DFT results

Formula, Case, Method, Remark, Log10 of the uptake rate on Ru(0001) over that on HfO2 (150 °C), Log10 of the uptake rate on Ru(0001) over that on HfO2 (250 °C), Log10 of the uptake rate on Ru(0001) over that on HfO2 (350 °C)
bare Ru(0001) vs. a-HfO₂ (6.7 OH/nm²), "initial uptake of HfCl4 after the inhibitor butanal (100 Pa; a layer with a one-molecule gap in each cell wherever it stays), 10 Pa precursor partial pressure", transition-state theory on rev-vdW-DF2//r2SCAN+rVV10 (no better than guessing on published processes), "this method missed its lab check on sticking probabilities; first steps on ideal surfaces, not a film's selectivity; one patch of a glass that a learned potential made; this approach missed its lab check on selectivity; uptake on HfO2 is rough; uptake on Ru(0001) may be too high", 0.0, 0.0, 0.0